r2SCAN+D3(BJ) run on AgH4MoNSe4 (I-4), on the lattice of AgH4MoNS4 finished: calculated band gap = 0.94 eV
evGW@r2SCAN run on monoclinic MgCu2GeTeSe3 (Cm) finished: calculated band gap = 0.72 eV
r2SCAN+rVV10 run on tetragonal MnAg2SnTe4 (I-42m) finished: calculated band gap = 0.00 eV
HSE06+D3(BJ) run on triclinic Si3GeTe4I4 (P1), -1.5% (010) biaxial strain finished: calculated band gap = 1.31 eV
HSE06 run on orthorhombic SnZn3Se2Te2 (Amm2) finished: calculated band gap = 1.16 eV
r2SCANh run on rhombohedral RbLaIn2Cl6 (R3) finished: calculated band gap = 4.49 eV
LAK run on orthorhombic TiSnS4 (P2221) finished: calculated band gap = 2.04 eV
HISS run on tetragonal ScPt3Al2 (P4/mmm), at the lattice parameters of ScIr3Al2 finished: calculated band gap = 0.00 eV
LDA+SOC run on monoclinic SeS2 (C2) finished: calculated band gap = 1.33 eV
MVS run on orthorhombic Ti4Co3Cu (Pmmm), [100]–[010] shear strain: +4.5% finished: calculated band gap = 0.00 eV
MN12-SX run on cubic KPN2 (Fd-3m) finished: calculated band gap = 3.73 eV
rMS-RPBEl run on monoclinic CoAsO4 (C2/m), at p = 2 GPa finished: calculated band gap = 1.92 eV
DD-PBE0 run on monoclinic CsKLi2ZrSe4 (P2), ε_[100] = -3%, uniaxial finished: calculated band gap = 4.09 eV
HSE12 run on orthorhombic GeGa2O4 (Ama2), +2% (010) biaxial strain finished: calculated band gap = 4.87 eV
MGGAC run on rhombohedral Ba2ScRuO6 (R-3m), at the lattice parameters of Ba2LaRuO6 finished: calculated band gap = 1.05 eV
PBEsol run on rhombohedral Ba2OS (R-3m) finished: calculated band gap = 1.86 eV